the second transition state in the aqueous oxidation of the Ge-H bond of Ge(SiH3)(OH)2-H (a cluster model of SiGe) by H2O2, 3 further explicit waters, etchant at 1 mol/L, multistep oxidation; at this point: H-O forms, Ge-H breaks and O-O breaks
functional: ωB97M-V/SMD//B3LYP-D4
Wiberg bond index (WBI) for the Ge-H bond to the departing group: 0.66
central Ge atomic charge (IAO): 1.07 e
net atomic charge of the leaving H from IAO population analysis: -0.06 e